At the HSE06 hybrid DFT level, a Ru-for-W substitution (RuW) in 2H-tungsten telluride (P63/mmc, #194) (25% Ru) shows a calculated HOMO-LUMO energy gap ΔE_HL of 0.000 eV. According to HSE12, Cr substituting for Fe in ZrFeZn4 (F-43m) (1 in 4) (remark: doubtful: the moment doesn't fit the electron count, so bands are partly filled on this k-mesh) has a calculated HOMO-LUMO energy gap ΔE_HL of 0.000 eV, a cell spin magnetic moment of 5.5 μ_B and a largest on-site spin moment of 3.463 μ_B.